1. Hg2 Mg1 Se1 Te2(100) surface (I-4m2), film thickness 6.9 Å: DFT-HSE06 EA 4.17 eV